Calculated properties

| compound | symmetry | functional | result |
|---|---|---|---|
| Hf3Pd2CuZn3 | P-62m | r2SCAN | NN Cu–Zn separation 2.49 Å; NN Pd–Zn separation 2.69 Å; NN Hf–Pd separation 2.75 Å |
| Rb2Ta3S6 | Cmc21, no. 36 | r2SCAN | NN Ta–S separation 2.47 Å; NN Rb–S separation 3.20 Å |
| Ra4CeMn3O12 | R-3m, no. 166 | r2SCAN+U | NN Mn–O separation 1.89 Å; NN Ce–O separation 2.23 Å; NN Ra–O separation 2.91 Å |
| KNpMoO6 | P-31c | r2SCAN | NN Mo–O separation 1.95 Å; NN Np–O separation 2.09 Å; NN K–O separation 2.76 Å |
| RbSr2SbCl8 | P2/m, no. 10 | r2SCAN+rVV10 | NN Sb–Cl separation 2.64 Å; NN Sr–Cl separation 2.84 Å; NN Rb–Cl separation 3.09 Å |
| CuSO4 (copper sulphate) | C2/c, no. 15 | r2SCAN | NN S–O separation 1.48 Å; NN Cu–O separation 1.93 Å |
| CsAg2BiS3 | P21/c, no. 14 | r2SCAN+rVV10 | NN Ag–S separation 2.39 Å; NN Bi–S separation 2.74 Å; NN Cs–S separation 3.51 Å |
| RbRh2BiSb | I4mm, no. 107 | r2SCAN+rVV10 | NN Rh–Sb separation 2.57 Å; NN Rh–Bi separation 2.66 Å; NN Rb–Sb separation 3.65 Å |
| ZrCu2Ag | Fm-3m, no. 225 | r2SCAN | NN Cu–Ag separation 2.72 Å; NN Zr–Cu separation 2.72 Å |
| BaCu4P2 | Cmmm, no. 65 | r2SCAN | NN Cu–P separation 2.27 Å; NN Ba–P separation 3.40 Å |
| K3ZnF5 | I4/mcm, no. 140 | r2SCAN | NN Zn–F separation 1.88 Å; NN K–F separation 2.57 Å |
| Sc2Pt2Ga3Si | Cm, no. 8 | r2SCAN | NN Pt–Si separation 2.45 Å; NN Ga–Si separation 2.53 Å; NN Pt–Ga separation 2.55 Å; NN Sc–Pt separation 2.76 Å |
| HgSn2Bi2 | I4/mmm, no. 139 | r2SCAN+rVV10 | NN Sn–Bi separation 3.07 Å; NN Hg–Bi separation 3.93 Å |
| Rb2NaNpS4 | P2/m | r2SCAN+rVV10 | NN Np–S separation 2.51 Å; NN Na–S separation 2.86 Å; NN Rb–S separation 3.20 Å |
| KIrF5 | C2/c, no. 15 | r2SCAN | NN Ir–F separation 1.92 Å; NN K–F separation 2.69 Å |
| PdPt3Ge4 | Pm, no. 6 | r2SCAN | NN Pt–Ge separation 2.48 Å; NN Pd–Ge separation 2.49 Å |